Computed values

At the r2SCAN meta-GGA level, Au replacing Ir (site 1 of 2) in Ir2Ru3 [P-6m2] (25% Au) shows an electronic DOS in a window of about ±0.4 eV centered on the Fermi energy of 0.917 states/eV per atom.

According to r2SCAN-L, the (001) surface of W6Ta [I4/mmm] (11.1 Å film) has a work function φ of 4.1 eV.